beta-carborundum, Si antisite on the C site, net spin 1 μB at charge +1 and 0 μB at charge 0 / HISS (remark: such barriers missed their lab check, and real ones can be far lower) / classical capture barrier from the configuration-coordinate curves (electron capture at charge +1) 1.50 eV / Marcus capture barrier (electron capture at charge +1) 1.98 eV / Marcus capture barrier (hole capture at charge 0) 0.00 eV
gaseous AsMe2(OiPr), name: isopropoxydimethylarsine / r2SCAN-D4//ωB97X-D3(BJ) (remark: not checked against measurements) / vertical ionization energy 8.48 eV / adiabatic ionization energy 7.80 eV
cubic ordered AlSb0.75As0.25 [No. 215], K at the Al position, an ordered alloy, with the pure elements as reservoirs / HSE06 (remark: not converged with the cell's size; not checked against measurements) / formation energy with Fermi level at valence band top (charge +1) 2.73 eV
AlH3Cl adsorbate on NiAl(100), Al-terminated / rev-vdW-DF2 (remark: this method missed its lab check) / formation energy (against Al(s), HCl(g) and H2(g)) -3.37 eV
TS2 of the HF2⁻-mediated Si-Si bond cleavage in water for the silicon model cluster Si(SiH3)F2-SiH3, no further explicit waters, etchant at 1 mol/L, associative path; at this point: Si-Si breaks and H transfer / B3LYP-D4/C-PCM / Si-Si distance (bond to the leaving group) 2.903 Å / magnitude of the imaginary frequency 121 cm-1
rutile SnO2 [P42/mnm], Ca on Sn's site, charge 0, spin 1, about C2v symmetry, nucleus: O with 2 Sn at 2.13 to 2.14 Å and 1 Ca at 2.38 Å, with the most spin, mean of 2 alike / DD-PBE0 on HSE06 geometries / isotropic ¹⁷O hyperfine coupling a -24.6 MHz / axial ¹⁷O hyperfine coupling b (A∥ = a + 2b) -65.9 MHz / quadrupole coupling eQVzz/h of ¹⁷O -14.3 MHz / net spin on the atom (in its Voronoi cell) 0.904 electrons
(001) SnF4 surface, reaction Sn* + F* + Hacnac(g) → Sn(acnac)* + HF(g) (acnac = 4-iminopent-2-en-2-olate) at a top Sn atom (originally bonded to 6 F), 1.65 nm² cell / rev-vdW-DF2//r2SCAN+rVV10 (remark: not checked against measurements) / reaction energy of the ligand's uptake -0.79 eV
subsurface interstitial B in stepped Ir(211), 1.4 B atoms/nm², most stable site 2.15 to 4.3 Å deep / rev-vdW-DF2 / largest displacement of a host atom 0.20 Å / strain energy of the host lattice 1.02 eV
bare MgO(100), ligand transfer O* + PF5 → O-PF4* + F*, which hands F to a top Mg atom (originally bonded to 5 O), 1.41 nm² cell / rev-vdW-DF2//r2SCAN+rVV10 (remark: not checked against measurements) / adsorption energy before reaction (negative if bound) -2.48 eV
amorphous In-Zn oxide (In:Zn = 1:2), O atom (bonded to 1 In and 3 Zn at 1.99 to 2.17 Å), defect-free, quenched sample 7 / LAK on r2SCAN geometries (remark: such values missed their lab check; a learned potential made the glass; the sign means little, as η is near 1) / quadrupole coupling C_Q of ¹⁷O -3.02 MHz
bare AlN(10-10), ordered monolayer of the phosphonic acid C18H39O3P (R-PO(OH)2 → RPO3H* + H*, R = octadecyl, H* on a surface anion) / optB88-vdW on rev-vdW-DF2 geometries (remark: not checked against measurements; a small difference, which magnifies errors; at one density or more, protons moved, so the layer isn't quite the equation's product) / reaction energy per added molecule (on going from 2.59 to 3.24 per nm², negative if favourable) -8.9 eV
rhombohedral Bi2Te3 [R-3m], interstitial Si, with the pure elements as reservoirs / rev-vdW-DF2 with HSE06 band edges (remark: a lower state may be missing; not checked against measurements) / formation energy with Fermi level in mid gap 1.39 eV / most stable charge with Fermi level in mid gap 2 e